Calculated properties

In7SnCAs7S32 (No. 1), (100) face by r2SCAN+rVV10 → surface energy per unit area 0.5 J m⁻²